Simulation summary

According to rMS-RPBEl, La3GaAl4O12 (Cm, #8) (remark: doubtful) has a direction-averaged hole mass mh (harmonic mean) of 1.569 m₀.
At the PBEsol level, NaTeAsO5 (P-1, #2) (remark: doubtful) shows a direction-averaged hole mass mh (harmonic mean) of 1.887 m₀.
According to HSE06, LiNbO3-type zinc metagermanate (R3c, #161) has a direction-averaged hole mass mh (harmonic mean) of 2.761 m₀.
According to r2SCAN, Ba2ZnBiSb (Cmc21) (remark: doubtful: the gap is so narrow that the bands may be inverted) has a direction-averaged hole mass mh (harmonic mean) of 0.203 m₀.